Simulation summary

crystal; symmetry; method; energy of formation [eV/atom]
trigonal Al2C2NbTi3; P3m1; LDA; -0.7